DFT results

TaO(AsO₄) (Cmc2₁)
functional: DFT-r2SCAN
heat of formation: -2.22 eV/atom

Ho2ScRu2Si3 (Cmcm)
functional: DFT-r2SCAN
heat of formation: -0.94 eV/atom